At the r2SCAN + transition-state theory with a kT/h prefactor level, a near-interface Si DB (three O back bonds) in nitrided SiO2 on Si(001) (5.8 Å into the amorphous SiO2 from interface 1, total charge 0, reaction: Si-H → bare Si + H on a nearby anion) (remark: one path at one site in one model; the same calculation in HSE06 missed its lab check) shows a log10 of the zero-point-corrected forward rate per second (at 125 °C) of -31.8, a log10 of the zero-point-corrected forward rate per second (at 400 °C) of -13.3, a log10 of the zero-point-corrected reverse rate per second (at 125 °C) of 1.8 and a log10 of the zero-point-corrected reverse rate per second (at 400 °C) of 6.6.
At the RPBE + transition-state theory with a kT/h prefactor level, a trivalent carbon defect bonded to three silicon atoms near the interface of SiO2 on the polar faces of 4H-SiC (0.8 Å into the 4H-SiC from interface 2, the C face, (000-1), of 4H-SiC against SiO2, total charge 0, reaction: C-H + H′2 → C-H′ + HH′) (remark: one path at one site in one model; the same calculation in HSE06 missed its lab check) shows a log10 of the zero-point-corrected forward rate per second (at 125 °C) of -31.3, a log10 of the zero-point-corrected forward rate per second (at 400 °C) of -13.0, a log10 of the zero-point-corrected reverse rate per second (at 125 °C) of -31.3 and a log10 of the zero-point-corrected reverse rate per second (at 400 °C) of -13.0.
At the r2SCAN+rVV10 + transition-state theory with a kT/h prefactor level, a Si dangling bond (backed by two Si and one Ge, a centre of the Pb family) near the interface of SiO2 on pseudomorphic Si0.75Ge0.25(001) with the in-plane lattice constant of Si (0.9 Å into the Si0.75Ge0.25 from interface 1, total charge 0, reaction: Si-H + HCl → Si-Cl + H2) (remark: one path at one site in one model; not checked against measurements) shows a log10 of the zero-point-corrected forward rate per second (at 125 °C) of 2.8, a log10 of the zero-point-corrected forward rate per second (at 400 °C) of 7.2, a log10 of the zero-point-corrected reverse rate per second (at 125 °C) of -8.6 and a log10 of the zero-point-corrected reverse rate per second (at 400 °C) of 0.4.
According to HSE06 + transition-state theory with a kT/h prefactor, Si DB with Si_2O backbonding near the HfSiO4/Si(001) interface (0.6 Å into the Si from interface 2, the lower (001) face of Si against HfSiO4, total charge 0, reaction: Si• + H2 → Si-H + H) (remark: one path at one site in one model; the released atom ends up bonded, not free; this method missed its lab check) has a log10 of the zero-point-corrected forward rate per second (at 125 °C) of 4.4, a log10 of the zero-point-corrected forward rate per second (at 400 °C) of 8.1, a log10 of the zero-point-corrected reverse rate per second (at 125 °C) of 0.1 and a log10 of the zero-point-corrected reverse rate per second (at 400 °C) of 5.5.